Q: What does optB88-vdW give for cubic Pd₅Ti (F4̄3m, no. 216) (remark: doubtful: it includes the strain energy of another functional's geometry)?
A: The energy of formation is -0.18 eV/atom.